Computed values

Calculations on HfZrSi2O8 (I-4m2) with PBEsol yield a formation energy of -3.24 eV atom⁻¹.